Crystal & Space group & System & Method & Remark & Result \\
\hline
tetragonal CsScBr₂Cl & P4/mmm & - & PET-MAD-S 1.6 (machine-learned potential) & doubtful: the cell and its end members may not have kept one structure & energy of mixing from CsScBr3 and CsScCl3 in the Pm-3m structure 5.621 meV/atom \\
orthorhombic TiVSiGe & Pmm2 & - & MS2 & doubtful: it includes the strain energy of another functional's geometry & energy of formation -0.34 eV/atom \\
monoclinic disilver telluride & - & neutral Ag vacancy (8-fold site), 24-atom cell, Ag-rich & DFT (PBEsol) & - & defect formation energy 0.14 eV \\
(110) tetragonal MoNi surface & P4/mmm & 11.1 Å film & DFT (PBEsol) & - & density of states within about 0.2 eV of the Fermi level 1.020 states/eV per atom \\
rock-salt hafnium(IV) carbide & Fm3̄m & - & TPSS & - & density of states within about 0.4 eV of the Fermi level 0.140 states/eV per atom \\
CdI2-type platinum(IV) selenide & - & neutral Pt on the Se site, 27-atom cell & DFT (PBEsol) & - & density of states within about 0.4 eV of the Fermi level 0.250 states/eV per atom \\
trigonal Hg₂ZnS₂Se & P3m1 & - & Stillinger-Weber (force field) & - & bulk modulus 70 GPa \\
Na2ClBr & R-3m & (11-20) surface, 11.9 Å film & DFT-LDA & - & electron affinity 2.34 eV \\